Computed values

C3 Hf2 Ta1 (I4/mmm) by BEEF-vdW → formation energy per atom -0.91 eV atom⁻¹
Co1 Ga1 S1 (Pmn21) by DFT-HSE06 → formation energy per atom -0.23 eV atom⁻¹
Mg2LaAg (F-43m) by DFT-r2SCAN → formation energy per atom -0.20 eV atom⁻¹
Mo5 Ta3 (P-4m2) by DFT-PBEsol → formation energy per atom -0.11 eV atom⁻¹